compound  space group  system  functional  remark  result
AlAs  F-43m  recoiling Al atom, bonded to 4 As, 144-atom cell at 0 K, kicked along [-1 0.15 0.55], 46° from pointing at a bonded neighbour, on a line that passes 1.1 Å from the As atom 4.6 Å ahead, one trajectory after a recoil of 29.7 eV  r2SCAN meta-GGA  not checked against measurements  potential energy over the perfect crystal's (at the trajectory's highest frame) 22.44 eV
interstitial H in amorphous In-Sn oxide (In:Sn = 9:1)  -  153-atom sample no. 2  HSE06 + transition-state theory with r²SCAN prefactors  a learned potential made the glass; the activation energy is too high, to judge by measurements on In-Ga-Zn oxides  activation energy of the defect's diffusivity (charge +1, 100 to 400 °C) 1.05 eV; log10 of the diffusivity's Arrhenius prefactor in cm²/s (charge +1, 100 to 400 °C) -1.6
monoclinic HfO2(010) between Mo(110) electrodes with 5.6 more O per nm²  -  O atom (bonded to 1 Hf at 1.97 Å and 2 Mo at 2.03 to 2.09 Å; 3.4 Å from the defect's centre; 1.3 Å outside the electrode's outer plane) at Y on Hf's site (3.0 Å into the monoclinic HfO2(010) from the electrode's outer plane) in a stack  LAK ΔSCF on r²SCAN geometries  atoms' shifts narrowly missed their lab check; one small model of the interface; atoms move off their sites; the oxide's binding energies are probably too high  core-level O 1s binding energy (from the Fermi level, calibrated to one measured line) 530.74 eV
indium zinc oxide (amorphous, 1 In per 1 Zn)  -  Zn atom (bonded to 5 O; to 4 O without the defect; 3.13 Å from the defect) at an O vacancy (charge 0; the missing O was bonded to 2 In and 2 Zn; nearest metals In at 1.4 Å, Zn at 1.7 Å, In at 2.6 Å, Zn at 2.7 Å and Zn at 3.0 Å)  LAK on r²SCAN geometries  such values missed their lab check; a learned potential made the glass; it may ionize in a larger cell  quadrupole coupling C_Q of ⁶⁷Zn -21.3 MHz
HZO (HfZrO4)  Pc, #7  Y incorporated on the Zr sublattice, polar orthorhombic phase, Hf and Zr in alternate (001) planes, charge +1, spin 1, about C1 symmetry, nucleus: O with 2 Zr at 2.07 to 2.15 Å and 1 Hf at 2.16 Å, 2.58 Å from the atom with the most spin  DD-PBE0 on HSE06 geometries  a lower, rearranged state exists  isotropic ¹⁷O hyperfine coupling a -5.92 MHz; axial ¹⁷O hyperfine coupling b (A∥ = a + 2b) -7.35 MHz; net spin on the atom (in its Voronoi cell) 0.096 electrons
α-cristobalite SiO2(101) with 4.9 single silanols per nm²  -  reaction O-H* + Ta(NtBu)(NMe2)3 → O-Ta(NtBu)(NMe2)2* + HNMe2 (first ligand exchange), 1.63 nm² cell  transition-state theory on HSE06-D3(BJ)//r²SCAN+rVV10 with a ωB97M-V cluster correction  r2SCAN+rVV10 missed its lab check on barriers; a barrierless path may exist; a lower path may exist  log10 of the rate constant of crossing the barrier in s⁻¹ (from the adsorbed state, 100 °C) 10.8; log10 of the rate constant of crossing the barrier in s⁻¹ (from the adsorbed state, 200 °C) 11.1; log10 of the rate constant of crossing the barrier in s⁻¹ (from the adsorbed state, 300 °C) 11.4; log10 of the rate constant of crossing the barrier in s⁻¹ (from the adsorbed state, 400 °C) 11.5
RuTi  Pm-3m, #221  Si incorporated on the Ru sublattice, chemical-potential range limited by precipitation of the pure elements or by vacancies forming spontaneously, without other compounds as competing phases  RPBE on r²SCAN geometries  not checked against measurements  solution energy (Ru-rich, Si from bulk Si) 0.88 eV; solution energy (Ti-rich, Si from bulk Si) -0.60 eV
β-Si3N4(0001) surface with 6.0 NH2 and 6.0 NH groups per nm²  -  B atom (in BClH3N2; bonded to N and Cl, and to N of the surface) of the adsorbed product of the step N-BCl2* + N2H4 → N-BCl(NHNH2)* + HCl (earlier: BCl3 binds at N-H and loses Cl as HCl), adsorbed at a surface density of 0.67 × 10¹⁴ per cm²  HSE06 ΔSCF on r²SCAN+rVV10 geometries  not checked against measurements; the product may have lower forms  core-level B 1s binding-energy shift (relative to B bonded to 3 Cl in gaseous BCl3) -4.89 eV
periclase (magnesium oxide)  -  N incorporated on the O sublattice adjacent to a vacant O site, charge 0, spin 1/2, about C2v symmetry, nucleus: O with 6 Mg at 2.06 to 2.14 Å, 3.68 Å from the atom with the most spin, mean of 4 alike  DD-PBE0 on HSE06 geometries  -  isotropic ¹⁷O hyperfine coupling a -8.11 MHz; axial ¹⁷O hyperfine coupling b (A∥ = a + 2b) -2.02 MHz; quadrupole coupling eQVzz/h of ¹⁷O 0.71 MHz; net spin on the atom (in its Voronoi cell) 0.012 electrons
monoclinic zirconium dioxide  -  Ag incorporated on the Zr sublattice, total magnetic moment 1 μB for q = +2 and 0 μB for q = +1, metastable configuration at q = +1  HSE06 hybrid DFT  the same atoms are lower as another defect; the host itself traps this carrier about as well  transition level above valence band (+2/+1) 0.35 eV; transition level below conduction band (+2/+1) 4.94 eV
slab of Ge(100)-(2×1) with one OH and one H bonded to every dimer, OH lining one side of the row and H the other  -  etch step (*Ge)2(*GeH)Ge(OH) + HCl(g) → (*Ge)(*GeH)GeCl(OH) + *GeH (HCl breaking the Ge-Ge back bond), at the Ge that loses its 2.45 Å bond, starting from O at 1.80 Å and Ge at 2.44, 2.45, 2.52 Å, 1.28 nm² surface cell  r²SCAN+rVV10  this method missed its lab check on barriers; a higher saddle may lie on the way; a lower path may exist; a proton is already shared or passed in the adsorbed state; the saddle covers only a later part of the step  activation barrier (from the adsorbed state) 2.18 eV
Ti5Si3  P63/mcm  Mn5Si3-type structure, in tension along [0001], other stresses relaxed  r2SCAN meta-GGA  run without spin, though a magnetic state lies lower at the highest stress; past the first instability in r2SCAN  transverse strain (perpendicular to the load and to [2-1-10], at 25% tensile strain) -3.4 %; transverse strain (perpendicular to the load and to [2-1-10], at 27.5% tensile strain) -4.0 %
boron nitride (BN)  F-43m, #216  Si incorporated on the B sublattice, charge 0, spin 1/2, about C3v symmetry, nucleus: B with 4 N at 1.54 to 1.57 Å, 2.61 Å from the atom with the most spin, mean of 6 alike  r²SCAN on HSE06 geometries  this charge is never the stable one; the cell is far too small for this state; in a test radical the isotropic part was over 25% off the all-electron value  isotropic ¹¹B hyperfine coupling a 1.06 MHz; axial ¹¹B hyperfine coupling b (A∥ = a + 2b) 0.67 MHz
baddeleyite-type hafnia  -  In incorporated on the Hf sublattice adjacent to N incorporated on the O sublattice, charge +1, spin 1/2, on the O site with 3 Hf at a mean 2.08 Å, about C1 symmetry, nucleus: Hf with 7 O at 2.05 to 2.27 Å, 3.08 Å from the atom with the most spin  r²SCAN on HSE06 geometries  the isotropic part lacks core polarization  isotropic ¹⁷⁷Hf hyperfine coupling a 17.6 MHz; axial ¹⁷⁷Hf hyperfine coupling b (A∥ = a + 2b) 1.45 MHz
AlCpCl adsorbed on Al/Ru-terminated RuAl(110)  -  -  r²SCAN+rVV10//rev-vdW-DF2  the same calculation in rev-vdW-DF2 missed its lab check; an adsorbate's ring lies on the surface, and has nearly left its metal; some starts fell apart, so it may be short-lived; the slab's lower magnetic state isn't used  formation energy (against Al(s), CH4(g), HCl(g) and H2(g)) 2.42 eV
amorphous Ga-Zn oxide (Ga:Zn = 5:1)  -  O atom (neighbours Ga at 1.85 Å (which has 5 O), Ga at 1.90 Å (3 O), Zn at 1.97 Å (5 O); 3.24 Å from the defect) at an O vacancy (charge 0; the missing O was bonded to 3 Ga; nearest metals Ga at 1.5 Å, Ga at 1.7 Å, Ga at 2.9 Å, Ga at 3.0 Å and Zn at 3.5 Å)  r²SCAN ΔSCF  not checked against measurements; a learned potential made the glass  core-level O 1s binding-energy shift (relative to its element's mean in the defect-free film) -0.64 eV
amorphous Ga-Zn oxide (Ga:Zn = 2:1)  -  Ga atom (bonded to 4 O; 3.02 Å from the defect) at an O vacancy holding one H (charge +1; as H on metal; the missing O was bonded to 3 Ga; nearest metals Ga at 1.7 Å, Ga at 2.1 Å, Ga at 3.0 Å, Ga at 3.0 Å and Zn at 3.1 Å)  r2SCAN meta-GGA  such values missed their lab check; a learned potential made the glass  quadrupole coupling C_Q of ⁷¹Ga -13.7 MHz; field-gradient asymmetry η 0.18
wurtzite AlN  P63mc  S on N's site, charge 0, spin 1/2, about Cs symmetry, nucleus: Al with 4 N at 1.90 to 1.93 Å, 2.66 Å from the atom with the most spin, mean of 2 alike  DD-PBE0 on HSE06 geometries  the isotropic part lacks core polarization  isotropic ²⁷Al hyperfine coupling a 13.2 MHz; axial ²⁷Al hyperfine coupling b (A∥ = a + 2b) 9.47 MHz
gaseous SbMe2Ph  -  name: dimethyl(phenyl)antimony  CCSD(T)//ωB97X-D3(BJ)  not checked against measurements  vertical ionization energy 8.36 eV; adiabatic ionization energy 7.73 eV
amorphous In-Ga-Zn oxide (In:Ga:Zn = 4:1:1)  -  In atom (neighbours O at 2.05, 2.07, 2.16, 2.19 and 2.29 Å; nearest metal In at 3.16 Å; 1.97 Å from the defect) at an O vacancy (charge +2; the missing O was bonded to 4 In; nearest metals In at 2.0 Å, In at 2.3 Å, In at 2.5 Å, In at 2.6 Å and In at 3.1 Å)  HSE06 on r²SCAN geometries  such values missed their lab check, which had only other elements; a learned potential made the glass; includes a lasting rearrangement of the glass  quadrupole coupling C_Q of ¹¹⁵In -231 MHz; field-gradient asymmetry η 0.28
(111)B-oriented InAs with a clean 2×2 surface  -  reaction PH3(g) → PH2* + H* (dissociative adsorption) at two atoms of one trimer (bare As and bare As), 1.92 nm² supercell  HSE06-D3(BJ)//r²SCAN+rVV10  not checked against measurements; other bonds change too  reaction energy (from the separated reactants to the product) 1.22 eV
amorphous multicomponent oxide with In, Ga and Zn cations in a mole ratio of 1:4:1  -  14 O atoms (those within 4 Å of the defect) at an O vacancy (charge 0; the missing O was bonded to 3 Ga; nearest metals Ga at 1.5 Å, Ga at 1.7 Å, Ga at 2.5 Å, Ga at 3.3 Å and Ga at 3.5 Å)  r2SCAN meta-GGA  not checked against measurements; a learned potential made the glass  mean initial-state O 1s binding-energy shift (relative to the same atoms without the defect) -0.04 eV
a single Co adatom on Cu(111) with Ga in a quarter of its top layer  -  -  transition-state theory on r²SCAN+rVV10  not checked against measurements; the added element's arrangement is assumed  rate per path of hopping in the easiest direction (25 °C) 8.6e+08 s⁻¹; rate per path of hopping in the easiest direction (100 °C) 4.1e+09 s⁻¹; rate per path of hopping in the easiest direction (250 °C) 2.4e+10 s⁻¹; rate per path of hopping in the easiest direction (400 °C) 6.5e+10 s⁻¹
atomic N adsorbed on GaAs(100)-(2×2), ending in As dimers with one H each  -  coverage 0.78 per nm²  HSE06-D3//r²SCAN+rVV10  not checked against measurements; at best metastable, as a reacted form is lower in r2SCAN+rVV10; a bond of the surface opens  adsorption energy (negative if bound) -3.66 eV; adsorption energy (against half a free N2 molecule) 1.24 eV